extra Ga atom in phosphosilicate glass with one P to eight Si, charge +3, mean over cells' lowest sites by r²SCAN (remark: this method missed its lab check; the glass is a bond-switching model) → shortest Ga–X distance (X = any atom) 1.78 Å
diffusion of C along the Σ11 (113)[1-10] symmetric tilt GB in fcc Rh by PBEsol (remark: the same calculation in r2SCAN missed its lab check) → energy penalty for substitutional occupancy by C relative to its most stable state there 1.78 eV, relative energy of interstitial C, referenced to the most stable C state there 0.00 eV
gas-phase reaction [BaCl2]2 → 2 BaCl2 by PBE0-D3(BJ) (remark: not checked against measurements) → 298 K dissociation enthalpy 219.6 kJ mol⁻¹, entropy of reaction, ΔS<sub>rxn</sub> (T = 298 K, P = 1 bar) 176 J/(mol K)
an O vacancy near the interface of amorphous SiO2 on amorphous InGaZnO4 (model 2), 1.2 Å into the amorphous InGaZnO4 from interface 1, total charge +1, reaction: H in the O vacancy → the vacancy + H on a nearby anion by HISS (remark: one path at one site in one model; not checked against measurements) → forward barrier height 1.50 eV